Within revPBE, the Ag(111) surface (7.2 Å film) is found to have an average DOS within approximately ±0.2 eV of the Fermi level of 0.300 states/eV per atom.
Within PBEsol, trigonal TaMoN2 (P-3m1) is found to have an average DOS within approximately ±0.2 eV of the Fermi level of 0.382 states/eV per atom and a mean magnitude of the group velocity on the Fermi surface of 6.304 10⁵ m/s.
Within PBEsol, NaCl-type InP is found to have an average DOS within approximately ±0.2 eV of the Fermi level of 0.555 states/eV per atom and a mean magnitude of the group velocity on the Fermi surface of 7.270 10⁵ m/s.
Within PBEsol, the hexagonal MgB2(11-20) surface (6.2 Å film) is found to have an average DOS within approximately ±0.2 eV of the Fermi level of 0.314 states/eV per atom.
A (110) film of HfRu (about 9 Å thick, with Ti for the outermost Hf) was studied in PBEsol, where its average DOS within approximately ±0.2 eV of the Fermi level equals 0.755 states/eV per atom.
Within PBE+U, a (100) film of Pd2PtCo3O6 (about 13 Å thick (on the ordered crystal's own axes), with S for the outermost O) is found to have an average DOS within approximately ±0.2 eV of the Fermi level of 0.229 states/eV per atom.
BaSr4 (R-3m) was studied in r2SCAN, where its average DOS within approximately ±0.2 eV of the Fermi level equals 1.312 states/eV per atom.
tetragonal Au3In (I4/mmm) was studied in revPBE, where its average DOS within approximately ±0.2 eV of the Fermi level equals 0.298 states/eV per atom and its mean magnitude of the group velocity on the Fermi surface equals 10.99 10⁵ m/s.
the tetragonal MgHg2(100) surface (I4/mmm) (9.5 Å film) was studied in PBE (remark: doubtful), where its average DOS within approximately ±0.2 eV of the Fermi level equals 0.315 states/eV per atom.
the rocksalt InTe(001) surface (18.9 Å film) was studied in revPBE, where its average DOS within approximately ±0.2 eV of the Fermi level equals 0.460 states/eV per atom.
The (11-20) surface of NiFe (P-6m2) (4.9 Å film) was studied in PBE, where its average DOS within approximately ±0.2 eV of the Fermi level equals 0.932 states/eV per atom and its highest spin magnetic moment among all atomic sites equals 3.034 Bohr magnetons.
Within PBE+D3(BJ), the hexagonal NaBi3(0001) surface (P6_3/mmc) (5.6 Å film) is found to have an average DOS within approximately ±0.2 eV of the Fermi level of 0.629 states/eV per atom.
Within PBE, the monoclinic Ag3O4(010) surface (P2_1/c) (4.6 Å film) is found to have an average DOS within approximately ±0.2 eV of the Fermi level of 0.832 states/eV per atom.
A sheet of tetragonal SnCuO2 (P4mm) (3 layers) was studied in LDA (remark: doubtful), where its average DOS within approximately ±0.2 eV of the Fermi level equals 0.402 states/eV per atom.
Within PBE, TiIrO4 (I-4m2) is found to have an average DOS within approximately ±0.2 eV of the Fermi level of 0.596 states/eV per atom.
The (100) surface of PdNiGe (Pmn21) (7.8 Å film) was studied in r2SCAN, where its average DOS within approximately ±0.2 eV of the Fermi level equals 0.585 states/eV per atom.
Within AM05, the orthorhombic CoPt(001) surface (Pmma) (9.1 Å film) is found to have an average DOS within approximately ±0.2 eV of the Fermi level of 1.311 states/eV per atom, a spin polarisation of the electronic states near the Fermi level of -67.85 % and a highest spin magnetic moment among all atomic sites of 1.934 Bohr magnetons.
Within LDA, the tetragonal LaFe2Si2(100) surface (I4/mmm) (8.1 Å film) (remark: doubtful) is found to have an average DOS within approximately ±0.2 eV of the Fermi level of 1.401 states/eV per atom.
the delta-TiH2(111) surface (5.1 Å film) was studied in PBEsol, where its average DOS within approximately ±0.2 eV of the Fermi level equals 0.703 states/eV per atom.
Within PBEsol, orthorhombic Ni3Fe (Pmmn) is found to have an average DOS within approximately ±0.2 eV of the Fermi level of 0.862 states/eV per atom, a spin polarisation of the electronic states near the Fermi level of -63.03 % and a highest spin magnetic moment among all atomic sites of 2.712 Bohr magnetons. In the lab, Ni3Fe (Cu3Au type (L1_2), Pm-3m) shows an ordered moment of 2.97 μB (for Fe, 298 K, neutron diffraction and magnetization).
the orthorhombic NaMnH4(010) surface (Cmmm) (10.2 Å film) was studied in PBE, where its average DOS within approximately ±0.2 eV of the Fermi level equals 0.218 states/eV per atom, its spin polarisation of the electronic states near the Fermi level equals -72.23 % and its highest spin magnetic moment among all atomic sites equals 2.876 Bohr magnetons.
Si3C2Ge (I-4m2) was studied in r2SCAN, where its average DOS within approximately ±0.2 eV of the Fermi level equals 0.186 states/eV per atom.
Within PBE, L12 Fe3Ga is found to have an average DOS within approximately ±0.2 eV of the Fermi level of 0.428 states/eV per atom, a mean magnitude of the group velocity on the Fermi surface of 2.880 10⁵ m/s, a spin polarisation of the electronic states near the Fermi level of -39.82 % and a highest spin magnetic moment among all atomic sites of 2.358 Bohr magnetons. When Fe3Ga (Fm-3m) is measured, the ordered moment is 1.5 μB (for Fe, 298 K, site A).
The (110) surface of YAuPb (F-43m) (11.9 Å film) was studied in PBE, where its average DOS within approximately ±0.2 eV of the Fermi level equals 0.453 states/eV per atom.
Within LDA+SOC, the bcc In(001) surface (11.2 Å film) (remark: doubtful: the k-mesh, or the interpolation on it, may be too coarse) is found to have an average DOS within approximately ±0.2 eV of the Fermi level of 0.496 states/eV per atom.
Within PBE+D2, a (001) film of MgFe2O3 (about 13 Å thick) is found to have an average DOS within approximately ±0.2 eV of the Fermi level of 0.510 states/eV per atom, a spin polarisation of the electronic states near the Fermi level of -88.83 % and a highest spin magnetic moment among all atomic sites of 3.356 Bohr magnetons.
the cubic Fe(001) surface (Fm-3m) (8.5 Å film) was studied in r2SCAN (remark: doubtful), where its average DOS within approximately ±0.2 eV of the Fermi level equals 2.154 states/eV per atom.
Within r2SCAN, the hcp La(0001) surface (P6_3/mmc) (14.9 Å film) is found to have an average DOS within approximately ±0.2 eV of the Fermi level of 2.334 states/eV per atom.
The (100) surface of CeCo2Si2 (I4/mmm) (7.8 Å film) was studied in PBEsol (remark: doubtful), where its average DOS within approximately ±0.2 eV of the Fermi level equals 1.127 states/eV per atom.
Within r2SCAN, cubic LiSc2Pt (Fm-3m) is found to have an average DOS within approximately ±0.2 eV of the Fermi level of 0.719 states/eV per atom and a mean magnitude of the group velocity on the Fermi surface of 2.302 10⁵ m/s.
The (110) surface of CdO (Fm-3m) (8.3 Å film) was studied in PBEsol, where its average DOS within approximately ±0.2 eV of the Fermi level equals 0.216 states/eV per atom.
Within LDA, the orthorhombic WMoN2(100) surface (Imm2) (8.5 Å film) is found to have an average DOS within approximately ±0.2 eV of the Fermi level of 0.559 states/eV per atom.